Simulation summary

- PSG with a cation fraction P/(P + Si) of 1/9 (model Si32P4O74), reaction Si-O + HCl → Si-Cl + H-O of one molecule with one Si-O bond, lowest of all such bonds tested: rev-vdW-DF2 on r2SCAN+rVV10 geometries (remark: barely checked against measurements; the glass is a bond-switching model; probably about 0.2 eV too low, to judge by coupled cluster on molecules) transition-state energy (relative to the free gas and the empty glass) 0.62 eV
- clean (110) surface of tungsten, surface W atom (bonded to 10 W, and to 2 C and Mo of the adsorbate; level with the adsorbate-free surface's top heavy atom) beside the adsorbed product of the step Mo(CO)6 → Mo(CO)5* + CO*, adsorbate coverage of 0.88 per nm²: r2SCAN ΔSCF on r2SCAN+rVV10 geometries (remark: its lab check passed, but had no case like this; the product may have lower forms) core-level W 4f7/2 binding energy (from the Fermi level, calibrated to one measured line) 31.03 eV, core-level W 4f7/2 binding-energy shift (relative to the substrate's own line) -0.36 eV, initial-state part of the W 4f7/2 shift (relative to the substrate's own line) -0.30 eV, final-state (screening) part of the W 4f7/2 shift (relative to the substrate's own line) -0.06 eV
- AlMe2Cl adsorbed on hydroxylated bixbyite Y2O3(111), with 3.1 bridging OH per nm², molecular adsorption, coverage 0.52 nm⁻²: ωB97M-V//r2SCAN+rVV10 (remark: not checked against measurements; counts from the monomer, though the vapour can be largely dimers) adsorption energy (negative if bound) -3.42 eV
- reaction Rh(acac)(cod)* → Rh(cod)* + acac* on Rh(211), acac: acetylacetonate, cod: 1,5-cyclooctadiene: optB88-vdW//rev-vdW-DF2 (remark: the same calculation in rev-vdW-DF2 missed its lab check; DFT didn't follow the whole path) activation barrier from the adsorbed reactant 0.29 eV, energy of the transition state relative to the gas-phase reactant -2.72 eV
- rutile TiO2 with 1 Ti replaced by Hf in a supercell of 8 formula units, P1 phase, epitaxially strained in the (101) plane to match SnO2, axes of the ideal rutile parent cell: r2SCAN+rVV10 (remark: not checked against measurements; for one orientation of the dopants; from finite fields, so perhaps 2-3% low) optical permittivity along a 5.50, optical permittivity along b 5.46, optical permittivity along c 6.89
- Al(iPr-amd)(CH3)2* dissociation on Al/Ni-terminated NiAl(110) (forming Al(CH3)2* + iPr-amd*), iPr-amd: N,N'-diisopropylacetamidinate: RPBE//rev-vdW-DF2 (remark: this method puts whole depositions too far uphill) reaction energy (each species adsorbed separately) 0.45 eV
- Cl–H bond cleavage in adsorbed HCl on Ru(0001), leaving Cl* and H*: rev-vdW-DF2 (remark: not checked against measurements) reaction energy (each species adsorbed separately) -2.01 eV
- clean Ge(001) 2×1, reaction SiH4(g) → SiH3* + H* (dissociative adsorption; SiH3 goes to the Ge atom and H to the Ga atom) at the two atoms of one dimer (bare Ge and bare Ga), 2.56 nm² surface cell: r2SCAN+rVV10 Si-Ge distance at the transition state (a bond that the reaction forms) 2.76 Å, H-Ga distance at the transition state (a bond that the reaction forms) 1.66 Å, Si-H distance at the transition state (a bond that the reaction breaks) 1.75 Å, lower bound on the transition state's imaginary frequency 315 cm-1
- freestanding (101)-oriented Hf0.5Zr0.5O2 thin film 6 cation layers thick, cut from the ferroelectric orthorhombic Pca2_1 phase, polarization along the c axis, alternating Hf/Zr layers, per 37 Å² surface cell: 3 adsorbed H2O per side, 1 H⁺ moved from the positive to the negative side: r2SCAN+rVV10 (remark: not checked against measurements) effective coordination number in cation layer 1 (counted from the polarization's positive face) 6.1, effective coordination number in cation layer 2 (counted from the polarization's positive face) 7.1, effective coordination number in cation layer 3 (counted from the polarization's positive face) 6.8, effective coordination number in cation layer 4 (counted from the polarization's positive face) 6.8, effective coordination number in cation layer 5 (counted from the polarization's positive face) 6.9, effective coordination number in cation layer 6 (counted from the polarization's positive face) 6.5
- bare molybdenum(110), reaction Ru(tmm)(CO)3 → C7H5O3Ru* + H* (by C-H scission; Ru(tmm)(CO)3 = tricarbonyl(trimethylenemethane)ruthenium) at a full inhibitor layer of butanal (bound by butanal → C4H7O* + ½ H2; 5.9 per nm²), 1.54 nm² supercell: r2SCAN+rVV10 (remark: an unconfirmed saddle; the inhibitors move aside, over an unknown barrier) Bader charge of the reacting Mo atom at the transition state 0.33 e, Bader charge of the reacting C atom at the transition state -0.40 e, Bader charge of the reacting H atom at the transition state -0.16 e
- gaseous AlMe2(OH)⁺, doublet, cation of: hydroxodimethylaluminium: ωB97X-D3(BJ) Hirshfeld charge on the Al atom 0.80 e, least positive Hirshfeld charge on one methyl ligand 0.04 e, most positive Hirshfeld charge on one methyl ligand 0.30 e, Hirshfeld charge on the hydroxo ligand -0.15 e, Hirshfeld spin population on the Al atom 0.12, lowest Hirshfeld spin population on one methyl ligand 0.17
- gas-phase reaction Al(Me-amd)Cl2 → Al(CH3)Cl2 + CH3NCNCH3, Me-amd: N,N'-dimethylacetamidinate: transition-state theory on CCSD(T)//PBE0-D3(BJ) with Lindemann falloff (remark: the same calculation in ωB97M-V missed its lab check on main-group rates; the saddle lies below the separated products; a bond opens before this saddle, over an unknown barrier) log10 of an upper bound on the rate constant in s⁻¹ (300 °C, in 100 Pa of N2) -10.0
- the gas-phase dissociative ionization e⁻ + Mo(CO)(PF3) → Mo(CO)⁺ + PF3 + 2 e⁻: PBE0-D3(BJ)//ωB97X-D3(BJ) (remark: not checked against measurements; a ground state's spin is unsure) thermochemical threshold energy at 0 K 8.03 eV
- gas-phase ion-pair formation e⁻ + InMeI2 → InI2⁻ + CH3⁺ + e⁻: B2GP-PLYP-D3(BJ)//ωB97X-D3(BJ) (remark: not checked against measurements) thermochemical threshold energy at 0 K 8.93 eV
- amorphous InGaZnO_x (In/Ga/Zn molar ratio 10/1/1), O atom (of a hydroxyl; neighbours Zn at 2.12 Å (which has 4 O), In at 2.19 Å (5 O), In at 2.20 Å (6 O); H at 0.982 Å; 0.98 Å from the defect) at interstitial H (charge +1; as a hydroxyl; nearest metals In at 2.5 Å, In at 2.6 Å, Zn at 2.8 Å, In at 3.1 Å and Ga at 3.3 Å), broadening = 1 eV, energy calibrated to expt. ZnO peak: LAK with a full core hole on r2SCAN geometries (remark: such values missed their lab check; a learned potential made the glass) onset of the O K-edge absorption (where the cross-section reaches 0.25 Mb) 533.80 eV, centroid of the O K-edge absorption (over 528 to 548 eV) 539.04 eV, peak energy of the O K-edge absorption (1st of 3 peaks) 535.5 eV, peak energy of the O K-edge absorption (2nd of 3 peaks) 537.5 eV, peak energy of the O K-edge absorption (3rd of 3 peaks) 540.5 eV
- titanium disilicide (Fddd), bound F–vacancy pair, with the vacancy on the Si site,, F with 2 Ti and 1 Si neighbors, including Si vacancy formation, chemical potentials from gaseous F2 for F and the pure element for Si: RPBE on rescaled r2SCAN geometries (remark: not checked against measurements) solution energy (without zero-point energy) -0.21 eV, solution energy (with zero-point energy from r2SCAN) -0.19 eV
- Pca2₁ ZrO2 with 6.25% Ga on cation sites and 3.12% F on anion sites, cell and ions relaxed to zero stress, single Zr30Ga2O62F2 SQS cell: r2SCAN+rVV10 (remark: not checked against measurements) Hill bulk modulus 196 GPa, Hill shear modulus 98 GPa
- an isolated pair of neutral Ti and Tl atoms, lowest electronic state found, the interaction energy over the bare nuclei's repulsion: scalar-relativistic r2SCAN (remark: not checked against measurements) screening function (0.7 Å apart) 0.0206, screening function (0.8 Å apart) 0.0141, screening function (0.9 Å apart) 0.00984
- SiBr4/Si(100)-(2×1) with OH and H on opposite ends of each dimer and every OH on the same side of the row, molecular adsorption, coverage 0.85 nm⁻²: r2SCAN+rVV10 shortest hydrogen bond (O-H···Br, from the surface's H to the acceptor) 2.71 Å, largest change in Br-Si bond length on adsorption 0.014 Å
- gaseous GeMe2(OSiH3), name: dimethyl(siloxo)germanium: ωB97M-V//ωB97X-D3(BJ) (remark: not checked against measurements) adiabatic ionization energy 6.45 eV
- all-amorphous Al2O3-on-InGaZn4O7 stack, O atom (bonded to 1 H at 0.98 Å, 1 Al at 1.92 Å and 1 Zn at 2.07 Å; bonded to the added H; 0.1 Å into the amorphous InGaZn4O7 from the interface) at C on O's site with added H (charge +4; spin moment 1 μB; 1.6 Å into the amorphous InGaZn4O7 from the interface) in a stack: PBEsol ΔSCF on HSE06 geometries (remark: atoms' shifts narrowly missed their lab check; one small model of the interface; includes a wider rearrangement of the stack; a lower structure may be missing) initial-state part of the O 1s shift (relative to the mean line inside the amorphous InGaZn4O7 without the defect) 1.16 eV, final-state (screening) part of the O 1s shift (relative to the mean line inside the amorphous InGaZn4O7 without the defect) 1.05 eV
- monoclinic hafnium oxide (P21/c), hydrogen–fluorine defect pair (H_{i}–F_{O}), charge -1, spin 1/2, on the O site with 3 Hf at a mean 2.08 Å, about C1 symmetry, nucleus: Hf with 7 O at 2.05 to 2.22 Å, 4.08 Å from the atom with the most spin: r2SCAN on HSE06 geometries (remark: this charge is never the stable one) net spin on the atom (in its Voronoi cell) 0.025 electrons
- gas-phase reaction Ga(NEtMe)3 + NH3 → Ga(NH2)(NEtMe)2 + HNEtMe: transition-state theory on ωB97M(2)//PBE0-D3(BJ) (remark: not checked against measurements; the saddle lies below the separated products; the reactants first form a complex; the barrier from the reactants' complex may be much higher) log10 of the rate per molecule in s⁻¹ under 100 Pa of the co-reactant (200 °C) 2.0, log10 of the rate per molecule in s⁻¹ under 100 Pa of the co-reactant (300 °C) 1.9, log10 of the rate per molecule in s⁻¹ under 100 Pa of the co-reactant (400 °C) 1.9
- amorphous InGaZnO_x (In/Ga/Zn molar ratio 1/3/2), O atom (bonded to 1 In and 2 Ga; 2.54 Å from the defect) at an O vacancy holding one H (charge -1; as H on metal; the missing O was bonded to 1 In and 2 Ga; nearest metals Ga at 1.5 Å, Ga at 1.7 Å, In at 2.7 Å, Zn at 3.1 Å and In at 3.5 Å): LAK on r2SCAN geometries (remark: such values missed their lab check; a learned potential made the glass; metals trap two of the electrons, and in HSE06 such forms are almost never as stable as charge +1) quadrupole coupling C_Q of ¹⁷O 4.63 MHz